Relaxed structures from a DFT study of the gas-phase reaction Ru(chd)(CO)2 + Si(OH)(NH2)3 → RuH(OSi(NH2)3)(chd)(CO)2; second reactant: a molecular model of a silanol on nitride, surface modeled: silicon nitride, chd: 1,3-cyclohexadiene

They can include metastable forms and fragments. Learned potentials proposed many of the starting structures.

A free molecule (8 C, 15 H, 3 N, 3 O, 1 Ru and 1 Si atoms, singlet), relaxed in ωB97X-D3(BJ):
31
pbc="F F F"
Ru 1.264 0.033 -0.348
C -0.308 1.705 0.716
H 0.268 1.742 1.643
C -0.408 2.913 -0.133
H 0.371 3.677 -0.053
C -1.452 3.072 -0.958
H -1.544 3.982 -1.559
C -2.558 2.046 -1.029
H -3.032 2.061 -2.023
H -3.347 2.344 -0.312
C -2.067 0.626 -0.709
H -1.606 0.184 -1.608
H -2.926 -0.017 -0.46
C -1.076 0.613 0.443
H -1.109 -0.202 1.171
C 0.989 0.561 -2.107
O 0.81 0.857 -3.202
C 2.465 1.443 -0.05
O 3.239 2.266 0.129
H 2.529 -0.766 -0.837
N 2.178 -3.47 0.873
H 2.552 -3.973 1.664
H 2.926 -3.247 0.23
Si 1.024 -2.239 1.207
N 0.298 -1.909 -0.431
H -0.714 -1.913 -0.455
H 0.627 -2.521 -1.166
N -0.13 -2.888 2.288
H -0.412 -2.355 3.094
H -0.297 -3.875 2.393
O 1.443 -0.751 1.587
